Calculated properties

orthorhombic perovskite magnesium metagermanate, +3% uniaxial strain along [001], other dimensions held by mBJ → hole mass (harmonic mean over directions) 1.880 m_e
MoO6W in No. 11, +0.75% biaxial strain in the (001) plane by LDA → hole mass (harmonic mean over directions) 1.680 m_e
AlGa5P6 in No. 156, +6.75% shear strain between [0001] and [1-100] by PBEsol → hole mass (harmonic mean over directions) 0.229 m_e, energy relative to the unstrained cell 12.60 meV/atom, shear stress 2.909 GPa
fergusonite YNbO4 in C2/c, +2.25% uniaxial strain along [001], other dimensions held by r2SCAN+rVV10 → hole mass (harmonic mean over directions) 1.696 m_e